DFT results

## interstitial H near the interface of amorphous HfO2 on monolayer WSe2, 0.3 Å into the monolayer WSe2 from interface 2, bonded to 1 O at charge +1, bonded to 1 Se at charge -1
HSE06+D3(BJ) results
remark: one site in one model; shallow levels aren't counted; includes a wider rearrangement of the stack; the defect moves or rebonds away from this site; its depth differs with its charge
equilibrium defect charge for any Fermi-level position within the band gap of monolayer WSe2: 1 e